{"formula": "amorphous SiO2 with one OH group per six Si atoms (Si36O75H6 model)", "case": "one CO2 molecule, at the bottleneck of one simulation cell, within a ring of 9 Si and 9 O, centered 1.22 Å from the nearest atom of the unperturbed glass, shortest contact C···O 2.44 Å", "xc": "rev-vdW-DF2 on r²SCAN+rVV10 geometries", "remark": "not checked against measurements; the glass is a bond-switching model; a lower path may be missing", "bottleneck energy of the easiest permeation path through the glass, relative to the permeant in vacuum [eV]": 1.33, "diffusion energy barrier ΔE_diff (top of the easiest pathway through the glass, with the lowest-energy site as zero) [eV]": 1.71}
{"formula": "amorphous silicon nitride with 20 at.% incorporated H (SiN:H, simulated as Si44N62H26)", "case": "one CO molecule", "xc": "r²SCAN on r²SCAN+rVV10 geometries", "remark": "not checked against measurements; the glass is a bond-switching model; for the intact gas, which may also react with the glass; in some cells what the saddle joins is unconfirmed, or the gas reacts beyond the saddle", "energy barrier for permeation from the gas phase to the highest saddle point on the most favourable path through the glass, median across 5 simulation cells [eV]": 2.93, "diffusion energy barrier ΔE_diff (top of the easiest pathway through the glass, with the lowest-energy site as zero), median value for 5 cells [eV]": 2.32}
{"formula": "amorphous sp²-bonded BN", "case": "one N2 molecule, at one cell's bottleneck, in a ring of 9 B and 9 N atoms, centred 2.13 Å from the nearest atom of the undisturbed glass, closest contact N to N 2.48 Å", "xc": "rev-vdW-DF2 on r²SCAN+rVV10 geometries", "remark": "not checked against measurements; the glass is a bond-switching model; for the intact gas, which may also react with the glass", "bottleneck energy of the easiest permeation path through the glass, relative to the permeant in vacuum [eV]": 1.20, "diffusion energy barrier ΔE_diff (top of the easiest pathway through the glass, with the lowest-energy site as zero) [eV]": 1.28}
{"formula": "fluorine-doped silicate glass (SiOF) with 7 at% F (Si36F8O68 supercell)", "case": "one Kr atom, at the bottleneck of one simulation cell, within a ring of 8 Si and 8 O, centered 2.41 Å from the nearest atom of the unperturbed glass, shortest contact Kr···O 2.83 Å", "xc": "r²SCAN+rVV10", "remark": "not checked against measurements; the glass is a bond-switching model", "bottleneck energy of the easiest permeation path through the glass, relative to the permeant in vacuum [eV]": 0.71, "diffusion energy barrier ΔE_diff (top of the easiest pathway through the glass, with the lowest-energy site as zero) [eV]": 1.02, "zero-point contribution to the permeation barrier [eV]": 0.01}
{"formula": "low-k organosilicate glass (SiCOH) with a 1:3 CH3:Si ratio (Si30C10O55H30 supercell)", "case": "one HCl molecule, at the bottleneck of one simulation cell, within a ring of 13 Si and 13 O, centered 1.07 Å from the nearest atom of the unperturbed glass, shortest contact H···O 1.76 Å", "xc": "rev-vdW-DF2 on r²SCAN+rVV10 geometries", "remark": "not checked against measurements; the glass is a bond-switching model; one of the path's saddles is unconfirmed, so the barrier may be too low; the top is approximate, as no saddle converged", "bottleneck energy of the easiest permeation path through the glass, relative to the permeant in vacuum [eV]": 0.22, "diffusion energy barrier ΔE_diff (top of the easiest pathway through the glass, with the lowest-energy site as zero) [eV]": 0.64}
{"formula": "a-SiOCN (11 at.% H, Si40O40N18C10H14 supercell)", "case": "one HCl molecule, at the migration bottleneck of one glass model, inside a ring with 7 Si, 2 N and 5 O members, centred 1.75 Å from the nearest atom before gas insertion, tightest contact 1.84 Å from guest H to host O", "xc": "r²SCAN on r²SCAN+rVV10 geometries", "remark": "not checked against measurements; the glass is a bond-switching model; for the intact gas, which may also react with the glass", "bottleneck energy of the easiest permeation path through the glass, relative to the permeant in vacuum [eV]": 2.96, "diffusion energy barrier ΔE_diff (top of the easiest pathway through the glass, with the lowest-energy site as zero) [eV]": 3.29}
{"formula": "a-TiSi2O6", "case": "one H2 molecule, at the migration bottleneck of one glass model, inside a ring with 3 Ti, 3 Si and 6 O members, centred 2.16 Å from the nearest atom before gas insertion, tightest contact 2.19 Å from guest H to host O", "xc": "rev-vdW-DF2 on r²SCAN+rVV10 geometries", "remark": "not checked against measurements; a learned potential made the glass", "bottleneck energy of the easiest permeation path through the glass, relative to the permeant in vacuum [eV]": 0.51, "diffusion energy barrier ΔE_diff (top of the easiest pathway through the glass, with the lowest-energy site as zero) [eV]": 0.66}
{"formula": "amorphous HfSiO4", "case": "one N2 molecule", "xc": "r²SCAN on r²SCAN+rVV10 geometries", "remark": "not checked against measurements; a learned potential made the glass; in some cells what the saddle joins is unconfirmed, or the top is approximate, as no saddle converged", "energy barrier for permeation from the gas phase to the highest saddle point on the most favourable path through the glass, median across 5 simulation cells [eV]": 2.07, "diffusion energy barrier ΔE_diff (top of the easiest pathway through the glass, with the lowest-energy site as zero), median value for 5 cells [eV]": 1.81}
{"formula": "OSG (SiCOH) with two methyl groups per three Si atoms (modeled as Si27C18O45H54)", "case": "one CH4 molecule, at the bottleneck of one simulation cell, centered 1.77 Å from the nearest atom of the unperturbed glass, shortest guest–host contact H···H 2.15 Å", "xc": "r²SCAN on r²SCAN+rVV10 geometries", "remark": "not checked against measurements; the glass is a bond-switching model; the gas only turns or shifts at the saddle; one of the path's saddles is unconfirmed, so the barrier may be too low; a lower path may be missing; the top is approximate, as no saddle converged", "bottleneck energy of the easiest permeation path through the glass, relative to the permeant in vacuum [eV]": 0.35, "diffusion energy barrier ΔE_diff (top of the easiest pathway through the glass, with the lowest-energy site as zero) [eV]": 0.37}
{"formula": "hydrogenated amorphous carbon (a-C:H) with 36% H (modelled as C96H54)", "case": "one HF molecule, at one cell's bottleneck, in a ring of 21 C atoms, centred 1.37 Å from the nearest atom of the undisturbed glass, closest contact H to H 1.56 Å", "xc": "r²SCAN on r²SCAN+rVV10 geometries", "remark": "not checked against measurements; the glass is a bond-switching model", "bottleneck energy of the easiest permeation path through the glass, relative to the permeant in vacuum [eV]": 0.68, "diffusion energy barrier ΔE_diff (top of the easiest pathway through the glass, with the lowest-energy site as zero) [eV]": 1.15}
{"formula": "amorphous SiC:H with a hydrogen content of 42 at.% (simulation cell Si40C44H60)", "case": "one NH3 molecule, at the bottleneck of one simulation cell, centered 1.47 Å from the nearest atom of the unperturbed glass, shortest guest–host contact H···H 1.69 Å", "xc": "r²SCAN on r²SCAN+rVV10 geometries", "remark": "not checked against measurements; the glass is a bond-switching model; a lower path may be missing", "bottleneck energy of the easiest permeation path through the glass, relative to the permeant in vacuum [eV]": 1.13, "diffusion energy barrier ΔE_diff (top of the easiest pathway through the glass, with the lowest-energy site as zero) [eV]": 1.27}
{"formula": "amorphous SiO2", "case": "one CO2 molecule, at one cell's bottleneck, in a ring of 9 Si and 9 O atoms, centred 2.2 Å from the nearest atom of the undisturbed glass, closest contact C to O 2.49 Å", "xc": "r²SCAN on r²SCAN+rVV10 geometries", "remark": "not checked against measurements; a learned potential made the glass", "bottleneck energy of the easiest permeation path through the glass, relative to the permeant in vacuum [eV]": 0.83, "diffusion energy barrier ΔE_diff (top of the easiest pathway through the glass, with the lowest-energy site as zero) [eV]": 1.01}
{"formula": "B- and P-doped silica glass with B:P:Si = 3:2:14 (simulated as Si28B6P4O75)", "case": "one N2 molecule, one simulation cell's bottleneck, Si9B2O11 ring, centered 1.99 Å from the closest atom of the pristine glass, closest contact N···B = 2.56 Å", "xc": "r²SCAN on r²SCAN+rVV10 geometries", "remark": "not checked against measurements; the glass is a bond-switching model", "bottleneck energy of the easiest permeation path through the glass, relative to the permeant in vacuum [eV]": 1.19, "diffusion energy barrier ΔE_diff (top of the easiest pathway through the glass, with the lowest-energy site as zero) [eV]": 1.19}
{"formula": "phosphosilicate glass (P/Si molar ratio 0.125, simulated as Si32P4O74)", "case": "one Kr atom, at the limiting aperture of a single model cell, centered 2.84 Å from the closest atom of the undeformed glass, with a nearest contact of 3.00 Å from diffusant Kr to network O", "xc": "r²SCAN+rVV10", "remark": "not checked against measurements; the glass is a bond-switching model; bonds of the glass change; the gas only turns or shifts at the saddle; counted from a lower form of the glass", "bottleneck energy of the easiest permeation path through the glass, relative to the permeant in vacuum [eV]": 1.44, "diffusion energy barrier ΔE_diff (top of the easiest pathway through the glass, with the lowest-energy site as zero) [eV]": 1.67, "zero-point contribution to the permeation barrier [eV]": 0.01}
{"formula": "a-SiCN:H with 21 at.% H (modeled as Si46N32C26H28)", "case": "one Kr atom, at the diffusion bottleneck of one supercell, ring containing 6 Si, 3 C and 3 N, centred 1.18 Å from the nearest atom of the undistorted network, closest approach Kr···H 2.02 Å", "xc": "r²SCAN on r²SCAN+rVV10 geometries", "remark": "not checked against measurements; the glass is a bond-switching model", "bottleneck energy of the easiest permeation path through the glass, relative to the permeant in vacuum [eV]": 6.21, "diffusion energy barrier ΔE_diff (top of the easiest pathway through the glass, with the lowest-energy site as zero) [eV]": 6.02}
{"formula": "amorphous Al2O3", "case": "one Ne atom, at one cell's bottleneck, in a ring of 5 Al and 5 O atoms, centred 1.81 Å from the nearest atom of the undisturbed glass, closest contact Ne to O 2.13 Å", "xc": "r²SCAN on r²SCAN+rVV10 geometries", "remark": "not checked against measurements; a learned potential made the glass; bonds of the glass change", "bottleneck energy of the easiest permeation path through the glass, relative to the permeant in vacuum [eV]": 2.81, "diffusion energy barrier ΔE_diff (top of the easiest pathway through the glass, with the lowest-energy site as zero) [eV]": 2.29}
{"formula": "a-SiBCN (8 at.% H, Si28B24N54C8H10 supercell)", "case": "one triplet O2 molecule, at the limiting aperture of a single model cell, centered 0.59 Å from the closest atom of the undeformed glass, with a nearest contact of 1.92 Å from diffusant O to network Si", "xc": "r²SCAN on r²SCAN+rVV10 geometries", "remark": "not checked against measurements; the glass is a bond-switching model; bonds of the glass change; the search can miss sites where the gas takes an electron or reacts; for the intact gas, which may also react with the glass; the gas reacts beyond the saddle; counted from a lower form of the glass; the gas is partly an ion, which semilocal DFT favours; some of the gas's spin passes to the glass; another electronic state may be lower", "bottleneck energy of the easiest permeation path through the glass, relative to the permeant in vacuum [eV]": 2.38, "diffusion energy barrier ΔE_diff (top of the easiest pathway through the glass, with the lowest-energy site as zero) [eV]": 2.39}
{"formula": "low-k organosilicate glass (SiCOH) with a 1:1 CH3:Si ratio (Si22C22O33H66 supercell)", "case": "one Xe atom, at the limiting aperture of a single model cell, centered 1.88 Å from the closest atom of the undeformed glass, with a nearest contact of 2.90 Å from diffusant Xe to network H", "xc": "r²SCAN on r²SCAN+rVV10 geometries", "remark": "not checked against measurements; the glass is a bond-switching model; what the saddle joins is unconfirmed; the barrier is only a lower bound for its path; one of the path's saddles is unconfirmed, so the barrier may be too low", "bottleneck energy of the easiest permeation path through the glass, relative to the permeant in vacuum [eV]": 0.78, "diffusion energy barrier ΔE_diff (top of the easiest pathway through the glass, with the lowest-energy site as zero) [eV]": 0.60}
{"formula": "H-free amorphous silicon oxycarbide with 9 at.% C (Si42C10O64 model)", "case": "one CH4 molecule", "xc": "PBE0-D3(BJ) on r²SCAN+rVV10 geometries", "remark": "not checked against measurements; the glass is a bond-switching model", "energy barrier for permeation from the gas phase to the highest saddle point on the most favourable path through the glass, median across 5 simulation cells [eV]": 1.08, "diffusion energy barrier ΔE_diff (top of the easiest pathway through the glass, with the lowest-energy site as zero), median value for 5 cells [eV]": 1.46}
{"formula": "a-SiCN:H with 39 at.% H (modeled as Si36N22C28H54)", "case": "one NH3 molecule, at the limiting aperture of a single model cell, centered 1.9 Å from the closest atom of the undeformed glass, with a nearest contact of 2.02 Å from diffusant N to network H", "xc": "rev-vdW-DF2 on r²SCAN+rVV10 geometries", "remark": "not checked against measurements; the glass is a bond-switching model", "bottleneck energy of the easiest permeation path through the glass, relative to the permeant in vacuum [eV]": 0.30, "diffusion energy barrier ΔE_diff (top of the easiest pathway through the glass, with the lowest-energy site as zero) [eV]": 0.85}
{"formula": "hydrogenated amorphous silicon (a-Si:H) containing 10% hydrogen (H12Si108 supercell)", "case": "one Ar atom, at the bottleneck of one cell, 12-membered Si ring, centered 1.52 Å from the nearest atom of the unperturbed glass, shortest contact Ar–H 2.39 Å", "xc": "r²SCAN+rVV10", "remark": "not checked against measurements; a learned potential made the glass; bonds of the glass change", "bottleneck energy of the easiest permeation path through the glass, relative to the permeant in vacuum [eV]": 4.48, "diffusion energy barrier ΔE_diff (top of the easiest pathway through the glass, with the lowest-energy site as zero) [eV]": 4.61, "zero-point contribution to the permeation barrier [eV]": 0.02}
{"formula": "organosilicate glass (SiCOH) with CH2 as a quarter of its bridges (modelled as Si32C16O48H32)", "case": "one Ar atom, at one cell's bottleneck, in a ring of 10 Si, 3 C and 7 O atoms, centred 1.68 Å from the nearest atom of the undisturbed glass, closest contact Ar to H 2.31 Å", "xc": "r²SCAN on r²SCAN+rVV10 geometries", "remark": "not checked against measurements; the glass is a bond-switching model", "bottleneck energy of the easiest permeation path through the glass, relative to the permeant in vacuum [eV]": 1.29, "diffusion energy barrier ΔE_diff (top of the easiest pathway through the glass, with the lowest-energy site as zero) [eV]": 1.38}
{"formula": "a-Nb2O5", "case": "one Ar atom, at the bottleneck of one simulation cell, within a ring of 6 Nb and 6 O, centered 1.82 Å from the nearest atom of the unperturbed glass, shortest contact Ar···O 2.63 Å", "xc": "PBE0-D3(BJ) on r²SCAN+rVV10 geometries", "remark": "not checked against measurements; a learned potential made the glass; bonds of the glass change; the top is approximate, as no saddle converged", "bottleneck energy of the easiest permeation path through the glass, relative to the permeant in vacuum [eV]": 1.90, "diffusion energy barrier ΔE_diff (top of the easiest pathway through the glass, with the lowest-energy site as zero) [eV]": 1.71}
{"formula": "amorphous HfO2", "case": "one Ar atom, at one cell's bottleneck, in a ring of 4 Hf and 4 O atoms, centred 1.78 Å from the nearest atom of the undisturbed glass, closest contact Ar to O 2.40 Å", "xc": "rev-vdW-DF2 on r²SCAN+rVV10 geometries", "remark": "not checked against measurements; a learned potential made the glass; bonds of the glass change; a lower path may be missing", "bottleneck energy of the easiest permeation path through the glass, relative to the permeant in vacuum [eV]": 5.27, "diffusion energy barrier ΔE_diff (top of the easiest pathway through the glass, with the lowest-energy site as zero) [eV]": 3.53}